[optB88-vdW//rev-vdW-DF2] atomic Mo adsorbed on Mo(110) precovered with 7.1 C per nm², 1.12 nm² cell (remark: the same calculation in rev-vdW-DF2 missed its lab check on clean surfaces; the surface itself rearranges; the layer rearranges into a lower form than its reference; the layer has a lower arrangement that the search missed; the search may have missed a lower arrangement of the layer; may include a further rebuilding of the surface): ΔE_f (reference: Mo(s)) = -0.29 eV, E_ads − E_ads(clean surface), positive if weaker = -1.31 eV
[DD-PBE0] Cl interstitial in amorphous InGaZnO4 (cooling rate 270 K/ps), at a site where it rests at charge -1 as a chloride ion, with Cl bonded to Zn at 2.39 Å, In at 2.53 Å, Ga at 2.57 Å, Fermi level at the conduction band minimum, against ½Cl2 (remark: a learned potential made the glass; not checked against measurements; one site in one model; includes a lasting rearrangement of the glass): defect formation energy, q = -1 = -1.56 eV
[optB88-vdW//rev-vdW-DF2] CH3C(CH)CC(CH2)CH3/Ru(10-11) (remark: the same calculation in rev-vdW-DF2 missed its lab check): formation energy (reference species: CH4(g), H2(g)) = 4.36 eV
[r²SCAN+rVV10//rev-vdW-DF2] CHCHCHO adsorbed on Cu(111) (remark: the same calculation in rev-vdW-DF2 missed its lab check): formation energy E_f with respect to gaseous CH4, H2O and H2 = 4.74 eV